First-principles data

## hydroxylated (101) surface of α-cristobalite SiO₂, 4.9 OH nm⁻², all single silanols, reaction O-Ta(NMe2)4* + NH3 → O-Ta(NH2)(NMe2)3* + HNMe2 (co-reactant's ligand exchange; following O-H* + Ta(NMe2)5 → O-Ta(NMe2)4* + HNMe2; the grafted Ta is bonded to one O of the surface), A = 1.63 nm² per surface cell
r2SCAN+rVV10 results
length of the new Ta-N bond in the product: 2.10 Å
length of the new H-O bond in the product: 0.99 Å